Calculated properties

Al3B5N5P3 (space group P3m1, no. 156) was studied in optB88-vdW, where its density of states within about 0.4 eV of the Fermi level equals 0.292 states/eV per atom.
Be8HfTi3 (space group Fmmm) was studied in PBEsol+SOC, where its density of states within about 0.4 eV of the Fermi level equals 0.619 states/eV per atom.
Cu3AgO4 (space group P2, no. 3) was studied in DFT (PBEsol) (remark: doubtful: the average over energy may be far from the value at the Fermi level itself, and can even change the other way), where its density of states within about 0.4 eV of the Fermi level equals 0.537 states/eV per atom.
Within DFT (r2SCAN), Ca2LaYAl4Si4 (space group C2/m, no. 12) is found to have a density of states within about 0.4 eV of the Fermi level of 0.382 states/eV per atom.
Within DFT (r2SCAN), FeRh2Ge (space group I4/mmm, no. 139) (UUD spin structure) is found to have a density of states within about 0.4 eV of the Fermi level of 0.497 states/eV per atom, a spin polarisation near the Fermi level of -10.98 %, a largest spin moment on one atom of 3.320 μB and an energy relative to the parallel start of 89.76 meV per Fe atom.
Pb7SiC4 (space group P3m1) (at 8 GPa) was studied in TPSS, where its density of states within about 0.4 eV of the Fermi level equals 0.325 states/eV per atom.
Within LAK, Cu3Si2GeP6 (space group C2) is found to have a density of states within about 0.4 eV of the Fermi level of 0.323 states/eV per atom.
Within DFT (r2SCAN), AuCu5 (space group Pmmn) is found to have a density of states within about 0.4 eV of the Fermi level of 0.285 states/eV per atom.
Within hybrid DFT (HSE06), Ru4NiRh3Co6 (space group Pm) is found to have a density of states within about 0.4 eV of the Fermi level of 0.530 states/eV per atom, a spin polarisation near the Fermi level of -11.41 % and a largest spin moment on one atom of 2.307 μB.
Within mBEEF, HfZrPt12In2 (space group I4/mmm) (+4.5% biaxial strain in the (110) plane) is found to have a density of states within about 0.4 eV of the Fermi level of 0.470 states/eV per atom.
Ag4CuAuBi2Te8 (space group I-4m2) was studied in DFT (r2SCAN), where its density of states within about 0.4 eV of the Fermi level equals 0.575 states/eV per atom.
Within DFT (LDA), MoVTe4 (space group P-3m1, no. 164) is found to have a density of states within about 0.4 eV of the Fermi level of 0.461 states/eV per atom, a spin polarisation near the Fermi level of -4.23 % and a largest spin moment on one atom of 0.544 μB.